Crystal	Symmetry	System	Method	Remark	Result
α-quartz SiO2	P3221	F on O's site next to Hf on Si's site, net spin 0 μB at charge +1 and 1 μB at charge 0, in a metastable form at charge +1	DFT-r2SCAN	it has rearranged away from the named sites; one charge is never the lowest (negative U); the carrier changes its orbital on the way; one vibration describes it poorly; such barriers missed their lab check, and real ones can be far lower	E_b,p (classical, CC diagram, q = 0 before capture) 0.18 eV
diamond cubic elemental silicon	Fd-3m, No. 227	substitutional Bi atom neighboring a substitutional Au atom, overall spin moment 0 μB when the defect charge is 0, 1 μB when it is -1	DD-r²SCAN	the spin is unsure; such barriers missed their lab check, and real ones can be far lower	classical barrier to electron trapping by the defect in charge state 0, from configuration-coordinate curves 0.39 eV; ΔE_b for e⁻ capture (Marcus), initial charge state 0 0.31 eV; Marcus barrier for hole capture in charge state -1 0.84 eV
sinoite (disilicon dinitride oxide)	-	substitutional Bi impurity at the Si site, overall spin moment 0 μB when the defect charge is -1, 1 μB when it is -2	DFT-HSE06	it has rearranged away from the named sites; one charge is never the lowest (negative U); such barriers missed their lab check, and real ones can be far lower	classical barrier to electron trapping by the defect in charge state -1, from configuration-coordinate curves 0.11 eV; ΔE_b for e⁻ capture (Marcus), initial charge state -1 0.11 eV
β-gallium sesquioxide	-	Ga vacancy neighboring a substitutional Ca impurity at the Ga site, occupying the Ga(4 O, mean 1.84 Å) and Ga(6 O, mean 2.00 Å) sites, net magnetization 2 μB in charge state +2 and 1 μB in charge state +1, metastable configuration in charge states +2 and +1	HISS	one charge is never the lowest (negative U); the same atoms are lower as another defect; may be a broken-symmetry spin state; the carrier's state changes on the way, so the curve is extrapolated; the carrier changes its orbital on the way; from an extrapolated curve; such barriers missed their lab check, and real ones can be far lower	classical barrier to electron trapping by the defect in charge state +2, from configuration-coordinate curves 1.66 eV
monoclinic hafnium(IV) oxide	P2_1/c, No. 14	substitutional Lu impurity at the Hf site neighboring a substitutional In impurity at the Hf site, overall spin moment 0 μB when the defect charge is 0, 1 μB when it is -1	DFT-r2SCAN	one charge is never the lowest (negative U); one vibration describes it poorly; such barriers missed their lab check, and real ones can be far lower	classical barrier to electron trapping by the defect in charge state 0, from configuration-coordinate curves 0.00 eV
bixbyite yttrium sesquioxide	-	substitutional Sn impurity at the Y site, Y site type: 6 × O at mean 2.28 Å, spin polarization 1 μB at q = 0 and 0 μB at q = -1	DD-r²SCAN	one charge is never the lowest (negative U); from an extrapolated curve; such barriers missed their lab check, and real ones can be far lower	classical barrier to electron trapping by the defect in charge state 0, from configuration-coordinate curves 0.27 eV
baddeleyite (zirconium(IV) oxide)	-	substitutional Zn impurity at the Zr site, overall spin moment 0 μB when the defect charge is 0, 1 μB when it is -1	DFT-r2SCAN	one charge is never the lowest (negative U); one vibration describes it poorly; from an extrapolated curve; such barriers missed their lab check, and real ones can be far lower	classical barrier to electron trapping by the defect in charge state 0, from configuration-coordinate curves 0.02 eV; ΔE_b for e⁻ capture (Marcus), initial charge state 0 0.00 eV
β-trisilicon tetranitride	P6_3/m, No. 176	substitutional P impurity at the Si site neighboring a substitutional P impurity at the Si site, N↑ − N↓ equivalent to 1 μB at q = +1 and 0 μB at q = 0, higher-lying local minimum at q = 0	DFT-r2SCAN	one charge is never the lowest (negative U); such barriers missed their lab check, and real ones can be far lower	classical barrier to electron trapping by the defect in charge state +1, from configuration-coordinate curves 0.54 eV; ΔE_b for e⁻ capture (Marcus), initial charge state +1 0.21 eV; Marcus barrier for hole capture in charge state 0 0.22 eV